Computed values

a-Ta2O5 with 4.7 OH/nm², reaction O-H* + ZrCp(NMe2)3 → O-Zr(C5H5)(NMe2)2* + HNMe2 (first ligand exchange), surface cell area 1.27 nm²; RPBE//r2SCAN+rVV10 (remark: r2SCAN+rVV10 missed its lab check on barriers; no saddle was found; one patch of a glass that a learned potential made; the barrier from the intact adsorbed state is unknown); overall barrier height, largest energy difference between any state and a later, higher one, counting desorption 0.00 eV
inward diffusion of H at the W(110) surface, the most weakly bound atom of an adsorbed layer of 15.8 H atoms/nm² (9 per cell), with the others left on the surface, from its most stable site on the surface to that up to 2.15 Å deep; r2SCAN+rVV10 on rescaled rev-vdW-DF2 geometries (remark: not checked against measurements; the saddle leads to a state with another adatom moved); overall activation energy (no ZPE) 1.30 eV
α-cristobalite SiO2(101) surface with a single-silanol density of 4.9 nm⁻², reaction O-H* + SiMe2(NMe2)2 → O-SiMe2(NMe2)* + HNMe2 (first ligand exchange), surface cell area 1.63 nm²; HSE06-D3(BJ)//r2SCAN+rVV10 (remark: r2SCAN+rVV10 missed its lab check on barriers; a higher saddle may lie on the way; includes a rearrangement after desorption); overall barrier height, largest energy difference between any state and a later, higher one, counting desorption 0.59 eV
fluorinated monoclinic HfO2(-111), with 18.3 F per nm², ligand transfer F* + HCl → Cl* + HF, which hands Cl to a top Hf atom (originally bonded to 5 F and 3 O), 1.31 nm² cell; ωB97M-V//r2SCAN+rVV10 (remark: r2SCAN+rVV10 missed its lab check on barriers; a higher saddle may lie on the way; no saddle was found; the ligand ends on another atom; the starting site has a lower form; the surface is metastable, as it has a lower form); maximum energy climb along the path through desorption, from any state to a later one 0.77 eV
outward hopping of O atoms at the stepped (211) facet of Ir, least strongly bound atom of the O adlayer (9.6 nm⁻², 7 per cell), from its lowest-energy site within 2.15 Å below the surface to its lowest-energy adsorption site, other adatoms remaining on the surface; r2SCAN+rVV10 on rescaled rev-vdW-DF2 geometries (remark: not checked against measurements; metastable, as a structure with another adatom moved lies lower; the saddle leads to a state with another adatom moved); overall activation energy (no ZPE) 0.10 eV
near-surface H out-diffusion in Ru(10-10), 1.4 hydrogen atoms per square nanometer, reaching the best surface site from the best buried site no deeper than 2.15 Å; rev-vdW-DF2; overall activation energy (no ZPE) 0.13 eV; ΔZPE‡ 0.03 eV; attempt frequency at 300 °C 9e+12 s⁻¹
O diffusion toward the bulk at the Cu(111) surface, 2.0 O/nm², most stable site at depth ≤ 2.15 Å → most stable site at 2.15–4.3 Å depth; r2SCAN+rVV10 on rescaled rev-vdW-DF2 geometries; overall activation energy (no ZPE) 1.32 eV
inward diffusion of Si at the Al-terminated Al3Ta(110) surface, 1.4 Si atoms/nm², from its most stable site on the surface to that 2.15 to 5 Å deep; rev-vdW-DF2 (remark: not checked against measurements; metastable, as a structure with a displaced host atom lies lower; a lower minimum on the outer side makes the barrier from there higher; the saddle leads to a state with a displaced host atom); overall activation energy (no ZPE) 2.97 eV; ΔZPE‡ 0.01 eV; attempt frequency at 300 °C 8.5e+11 s⁻¹